Calculated properties

DFT-r2SCAN run on amorphous In-Ga oxide (In:Ga = 2:1), O atom (bonded to 3 In and 1 Ga; 2.94 Å from the defect) at an O vacancy holding one H (charge +1; as H on metal; the missing O was bonded to 4 In; nearest metals In at 2.1 Å, In at 2.1 Å, In at 2.4 Å, In at 2.5 Å and Ga at 3.4 Å) (remark: such values missed their lab check; a learned potential made the glass) finished: ¹⁷O quadrupolar coupling constant C_Q = 3.28 MHz, η (EFG) = 0.53
rev-vdW-DF2 run on solid Cr(thd)2(bipy), molecular crystal, space group Pbcn, 4 formula units per primitive cell finished: dens. = 1.249 g/cc, shortest unit-cell edge = 11.809 Å, median(a, b, c) = 14.263 Å, greatest of the three unit-cell edge lengths = 18.151 Å
DD-PBE0 run on amorphous In-Ga-O (In:Ga = 3:1) containing one interstitial N2 molecule, mean of void-adjacent sites (remark: a learned potential made the glass; not checked against measurements; a lower hop is often missed; one hop doesn't show how mobile it is) finished: minimum activation energy for a single N2 diffusion jump in the 0 charge state = 1.83 eV
r²SCAN on PBEsol geometries run on Al3Sc [Pm-3m], randomly distributed substitutional Ta on Sc sites, concentration 23% on the scandium sublattice, 5.8 per 100 sites overall finished: electronic density of states at the Fermi energy, N(EF) = 0.32 states/(eV atom)
RPBE at r²SCAN's lattice run on 4H-SiC, pair made of oxygen in an interstitial position and an aluminum dopant on a silicon site, polytype 4H, total charge Q = 0, local symmetry Cs finished: O–C bond length at the defect = 1.381 Å
r²SCAN ΔSCF on r²SCAN+rVV10 geometries run on clean monoclinic ZrO2(-111) surface, surface Zr atom (bonded to 6 O, and to F of the adsorbate; 0.9 Å below the adsorbate-free surface's top heavy atom; one of 2 alike) beside intact adsorbed octafluorocyclobutane, adsorbed at an areal density of 0.75/nm² (remark: its lab check passed, but had no case like this; less sure for a transition metal in a compound) finished: Zr 3d5/2 relative binding energy (substrate line set to zero) = -0.04 eV, initial-state term of ΔEB(Zr 3d5/2) relative to the substrate line = -0.17 eV, final-state contribution to the Zr 3d5/2 core-level shift relative to the substrate peak = 0.13 eV
r²SCAN+rVV10 run on WO3 glass, reaction W-O + HBr → W-Br + H-O of one molecule with one W-O bond, for one representative 1.91 Å W–O bond, attacked W coordinated by 5 O, leaving O by 2 W, W–O–W angle 108° (remark: a learned potential made the glass; its cells are open ones, with large voids; the attacked bond doesn't fully break) finished: zero-point vibrational energy (ZPVE) correction to the saddle-point energy relative to the free molecule and the gas-free glass = -0.01 eV, change in zero-point energy on reaction (from the free molecule and the empty glass) = 0.15 eV
LAK on r²SCAN geometries run on a-InGaZnO (In:Ga:Zn = 3:1:1), O atom (bonded to 3 In and 1 Ga at 1.91 to 2.38 Å), melt-quench model no. 8, without defects (remark: such values missed their lab check; a learned potential made the glass) finished: ¹⁷O quadrupolar coupling constant C_Q = 2.89 MHz
DFT-r2SCAN run on AlAs [F-43m], O_As at the Al core of the 30° Shockley partial dislocation, Burgers vector 1/6⟨112⟩, line along ⟨110⟩, glide plane (111), core structure: glide set, with its core atoms paired along the line, one defect per 16.1 Å of line finished: shortest interatomic distance to O at the core in charge state +1 = 1.86 Å, Löwdin atomic charge of O at the dislocation core (defect charge state +1) = -0.81 e, distance r from the core center, most stable site, charge state +1 = 2.9 Å, excess Voronoi cell volume in the defect-free core at its preferred segregation site (charge state +1) = -1.0 %
DFT-r2SCAN run on interfacial As dangling bond backed by three Ga, with F added, in HfO2/GaAs(110), 1.1 Å into the GaAs from interface 2, lower (110) face of GaAs against HfO2 (remark: one site in one model; the site was built around H, so may be tight; a lower structure may be missing; the passivant doesn't stay bonded at the defect; the defect moves or rebonds away from this site; its depth differs with its charge; not checked against measurements) finished: Eb (>0 bound) vs. interstitial F at 6.7 Å in GaAs, EF = E_VBM(GaAs) = 2.37 eV, Eb (positive = bound) vs. F_i at 6.7 Å depth in GaAs, EF = (EV + EC)/2 of GaAs = 2.24 eV, energy to release F into an interstitial site 6.7 Å into GaAs, Fermi level at the GaAs conduction-band minimum = 2.24 eV
PBE0-D3(BJ)/SMD//B3LYP-D4 run on the aqueous cleavage of the Si-N bond of Si(NH2)F2-N(SiH3)2 (a cluster model of silicon nitride) by HO2⁻ (keeping its O-O bond), 3 further explicit waters, etchant at 1 mol/L, associative path (remark: this method missed its lab check; probably overstates the barrier, as another protonated group would leave first; ωB97M-V's Si-N barriers are far below those from measured etch rates) finished: Gibbs energy of activation at 25 °C taken as the largest increase from the reactants or any preceding minimum = 49.4 kJ mol⁻¹, log10 of the pseudo-first-order Eyring rate constant per bond in s⁻¹ at 25 °C and 1 mol/L etchant = 4.1
PBEsol on r²SCAN geometries run on GaN(0001), with three Cl for every four top Ga atoms, one impact of a neutral 25 eV Ar atom, incident along the normal, on a line that passes 1.42 Å from Cl 1.8 Å above the top and 0.16 Å from Ga 0.1 Å below the top, slab at 0 K (remark: not checked against measurements; one trajectory, not a mean; too near zero to tell its sign) finished: reaction energy for initial slab + free projectile → relaxed slab + outgoing species at rest = 0.19 eV
ωB97X-D3(BJ) run on gaseous ScCl2(NMe2), name: dichloro(dimethylamido)scandium finished: Hirshfeld charge of the scandium atom = 0.69 e, Hirshfeld (stockholder) charge of each Cl atom = -0.28 e, net Hirshfeld charge on the dimethylamide ligand = -0.13 e
DFT-HSE06 run on O interstitial defect in the vicinity of the monoclinic HfO2(001)/a-SiO2 interface, 2.1 Å into the monoclinic HfO2 from interface 1, bonded to 1 O at charge +2, bonded to 1 Hf + 2 Si at charge -2 (remark: one site in one model; includes a wider rearrangement of the stack; the defect moves or rebonds away from this site; not converged with the cell's size; this method missed its lab check) finished: CTL (0/-2) relative to the m-HfO2 VBM = 2.35 eV, (0/-2) charge transition level below the CBM of monoclinic HfO2 = 3.33 eV, (0/-2) charge transition level above the VBM of amorphous SiO2 = 2.89 eV, depth of the (0/-2) defect level below the conduction band edge of amorphous SiO2 = 4.58 eV
DFT-HSE06 run on HfO2 [Pca21], pair made of a scandium dopant on a hafnium site and a magnesium dopant on a hafnium site, charge 0, spin 1/2, about C1 symmetry, nucleus: Sc with 6 O at 2.02 to 2.26 Å, part of the defect, 4.17 Å from the atom with the most spin (remark: a lower, rearranged state exists; the electron may be partly the host's own) finished: Voronoi spin population of the atom = 0.000 electrons
DFT-HSE06 run on molybdenite (MoS2) [P63/mmc], pair made of an oxygen dopant on a sulfur site and a fluorine dopant on a sulfur site, 2H polytype, at the measured lattice, charge 0, Cs symmetry, local vibrational mode: the 2nd highest of 4 finished: harmonic wavenumber = 519 cm⁻¹